DFT results

Q: What does rev-vdW-DF2 give for a two-dimensional crystal of α-GeS (2 layers)?
A: The mean distance to the nearest neighbour is 2.433 Å, the height between the outermost atoms is 7.860 Å and the mean spacing of the layers is 5.240 Å.

Task: estimate the PBEsol result for hexagonal MoP (11-20) (8.0 Å film).
Answer: mean distance to the nearest neighbour 2.401 Å, distance between the film's outermost nuclei 6.658 Å and shortest distance between two atoms 2.370 Å

Q: What does PBEsol give for ordered Mg0.5Zn0.5S0.25Te0.75 (010) (No. 8) (4.3 Å film)?
A: The mean distance to the nearest neighbour is 2.441 Å, the distance between the film's outermost nuclei is 2.940 Å and the shortest distance between two atoms is 2.235 Å.

Q: What does PBE give for ordered Mg0.5Zn0.5Se (11-20) (No. 156) (6.2 Å film)?
A: The mean distance to the nearest neighbour is 2.470 Å, the distance between the film's outermost nuclei is 4.546 Å and the shortest distance between two atoms is 2.402 Å.

Task: estimate the PBEsol result for the (11-20) surface of GaBSb2 (P3m1) (4.0 Å film).
Answer: mean distance to the nearest neighbour 2.296 Å, distance between the film's outermost nuclei 2.901 Å and shortest distance between two atoms 2.192 Å

Q: What does PBEsol give for Pd2AuSn2 (11-20) (No. 156) (8.9 Å film)?
A: The mean distance to the nearest neighbour is 2.677 Å, the distance between the film's outermost nuclei is 6.982 Å and the shortest distance between two atoms is 2.573 Å.

Task: estimate the PBEsol result for ordered AgBr0.5I0.5 (11-20) (No. 160) (4.5 Å film).
Answer: mean distance to the nearest neighbour 2.620 Å, distance between the film's outermost nuclei 2.995 Å and shortest distance between two atoms 2.579 Å

Q: What does PBEsol give for ordered Hf0.25Zr0.25Ti0.5N (100) (No. 139) (8.8 Å film)?
A: The mean distance to the nearest neighbour is 2.095 Å, the distance between the film's outermost nuclei is 6.760 Å and the shortest distance between two atoms is 1.981 Å.

Q: What does PBEsol give for Ru2CuAl (100) (No. 31) (6.5 Å film)?
A: The mean distance to the nearest neighbour is 2.545 Å, the distance between the film's outermost nuclei is 4.576 Å and the shortest distance between two atoms is 2.487 Å.

Q: What does PBEsol give for Al2CS (11-20) (No. 160) (6.8 Å film)?
A: The mean distance to the nearest neighbour is 1.946 Å, the distance between the film's outermost nuclei is 5.774 Å and the shortest distance between two atoms is 1.705 Å.

Q: What does PBEsol give for TiRhCoAl (110) (No. 99) (8.5 Å film)?
A: The mean distance to the nearest neighbour is 2.463 Å, the distance between the film's outermost nuclei is 6.590 Å and the shortest distance between two atoms is 2.319 Å.

Q: What does PBE give for FeS (001) (No. 62) (11.1 Å film) (remark: doubtful)?
A: The mean distance to the nearest neighbour is 2.182 Å, the distance between the film's outermost nuclei is 10.61 Å and the shortest distance between two atoms is 2.135 Å.